In experiments on SiC (F-43m), the electron mass is 0.32 m_e (3C, conductivity). At the DFT-PBEsol level, zinc blende SiC shows an electron effective mass of 0.29 m0.
At the DFT (LDA) level, ordered AlSe0.5S0.5 in P-6m2 (+1.5% biaxial strain parallel to (0001)) shows a hole conductivity effective mass (directional harmonic mean) of 0.462 m0.
According to DFT-PBEsol, ordered Sn0.1Si0.9 in I-4 has a hole conductivity effective mass (directional harmonic mean) of 0.205 m0.
As measured, unstrained C1 Nb1 (Fm-3m) has a Poisson's ratio of 0.22 (298 K). At the DFT-PBE level, C1 Nb1 in P63/mmc (lattice parameters set to NbN values) shows an elastic tensor component C13 of 212.4 GPa, an elastic tensor component C33 of 612.0 GPa, an elastic tensor component C44 of 78.05 GPa, a polycrystalline Poisson's ratio ν (Hill average) of 0.330, a polycrystalline longitudinal elastic wave velocity vl of 8.111 km s⁻¹ and a transverse elastic wave velocity in the polycrystal of 4.086 km s⁻¹.